Computed values

indium monosulfide (InS), two-dimensional crystal, at the lattice parameters of InSe
functional: HSE06@PBE
computed E_g: 2.00 eV

Li2AgF3 (P63/mcm)
functional: PET-MAD-S 1.6 (machine-learned potential)
lowest optical phonon frequency at Γ (imaginary shown as negative): 45.45 cm⁻¹